DFT results

RPBE on r²SCAN geometries predicts that interstitial lithium (Li$_{i}$) diffusion in trigonal Ta$_{2}$N [P$\bar{3}$1m] (remark: not checked against measurements) has an activation energy for migration within the (001) plane of 1.56 eV, an E$_{m}$ (3D) of 1.65 eV and an E$_{sol}$ of Li at the highest saddle point (μ_Li = E$_{bulk}$) of 5.65 eV.

r2SCAN gives the Si vacancy on Si-terminated CuAl2-type Ta2Si(211) (ideal cut) (remark: this method missed its lab check on pure metals' adatoms; its lowest form is Ta vacancy plus Ta on Si's site; may include the magnetism of the slab's underside; another, rearranged cut of this plane is lower; this ideal face wouldn't be stable in equilibrium) an E$_{m}$ (∥ [$\bar{1}$11]) of 2.63 eV, an activation energy Q for [$\bar{1}$11] diffusion, formation plus migration, at exact stoichiometry and 300 °C of 3.86 eV and a migration energy in the [$\bar{1}$11] direction referenced to the lowest metastable state on the path of 2.10 eV.

optB86b-vdW on r²SCAN geometries gives interstitial tantalum (Ta$_{i}$) diffusion in hexagonal Ti$_{5}$Si$_{3}$ [P6$_{3}$/mcm] (remark: not checked against measurements) an E$_{m}$ along [001] of 1.02 eV, an upper bound on the barrier to 3D long-range migration, E$_{m}$ of 3.30 eV, an E$_{sol}$ of Ta at the highest saddle point (μ_Ta = E$_{bulk}$) of 3.77 eV, a ΔE (true interstitial − most stable form, on a host atom's site) of 0.34 eV and an E$_{m}$ for the direct interstitial mechanism, solute never residing on a host site of 0.68 eV.

PBEsol gives Ir-Si divacancy in orthorhombic IrSi [Pnma] (remark: the same calculation in r2SCAN missed its lab check on diffusion in compounds; the perfect crystal would probably distort at 0 K; a lower path may exist; the crystal distorts easily, so it may depend on the cell) an a-axis diffusion barrier of 1.68 eV, a migration energy along a, referenced to the lowest-energy metastable state on the migration path of 1.27 eV, an activation energy for migration along [010] of 1.28 eV, an E$_{m}$ (∥ b) from the lowest metastable minimum on the path of 1.08 eV, a migration barrier along c of 1.68 eV and an activation energy for c-axis migration, measured from the lowest-lying metastable configuration on the path of 1.27 eV.

RPBE gives the Ru vacancy on Ru/Si-terminated Pnma Ru2Si(100) (bulk-truncated surface, most stable termination) (remark: the same calculation in r2SCAN missed its lab check on pure metals' adatoms; a lower form of the defect may exist; may depend on the cell's size; may include the magnetism of the slab's underside; uses lower magnetic states in which it wasn't relaxed; this ideal face wouldn't be stable in equilibrium) an E$_{m}$ (∥ [010]) of 0.22 eV.

RPBE on r²SCAN geometries predicts that interstitial silver (Ag$_{i}$) diffusion in cubic TaC [Fm$\bar{3}$m] (remark: not checked against measurements) has an E$_{m}$ (3D) of 2.74 eV, an E$_{sol}$ of Ag at the highest saddle point (μ_Ag = E$_{bulk}$) of 13.14 eV, a ΔE (true interstitial − most stable form, on a host atom's site) of 0.96 eV and an E$_{m}$ for the direct interstitial mechanism, solute never residing on a host site of 1.79 eV.

PBEsol gives diffusion of the Al self-interstitial along the Σ7 (321)[-111] symmetric tilt grain boundary in CsCl-type RuAl (remark: not checked against measurements) an activation energy for migration along [$\bar{1}$11] of 1.01 eV.

r2SCAN predicts that diffusion of the Co self-interstitial along the Σ9 (221)[1-10] symmetric tilt grain boundary in fluorite CoSi2 (remark: not checked against measurements) has an activation energy for migration along [1$\bar{1}$0] of 1.79 eV, an activation energy for migration along [11$\bar{4}$] of 2.09 eV, a migration barrier along the easiest direction, referenced to bulk of -0.91 eV and a migration barrier in the easiest direction minus the bulk's, plus the segregation energy of -0.92 eV.

PBEsol gives the Ru vacancy at the Al-terminated Ru$_{2}$Al$_{3}$(001) surface (Os$_{2}$Al$_{3}$ structure) (bulk-truncated surface, most stable termination) (remark: the same calculation in r2SCAN missed its lab check on pure metals' adatoms; uses lower magnetic states in which it wasn't relaxed) a migration energy of 3.07 eV and a diffusion activation energy Q = E$_{f}$ + E$_{m}$, stoichiometric crystal at 300 °C of 4.62 eV.

r2SCAN predicts that interstitial arsenic (As$_{i}$) diffusion in bixbyite In$_{2}$O$_{3}$ (path: the lowest for long-range travel, charge +3) (remark: not checked against measurements) has a migration energy of 1.61 eV.

r2SCAN predicts that S migration by the vacancy mechanism in rock-salt TiN [Fm-3m] (path: the lowest for long-range travel, on N's site, paired with a vacancy of N) (remark: not checked against measurements) has a migration energy of 3.84 eV.

r2SCAN gives interstitial cobalt (Co$_{i}$) diffusion in cubic HfN [Fm$\bar{3}$m] (remark: not checked against measurements) an E$_{m}$ (3D) of 0.55 eV, an E$_{sol}$ of Co at the highest saddle point (μ_Co = E$_{bulk}$) of 6.99 eV, a ΔE (true interstitial − most stable form, on a host atom's site) of 0.40 eV and an E$_{m}$ for the direct interstitial mechanism, solute never residing on a host site of 0.15 eV.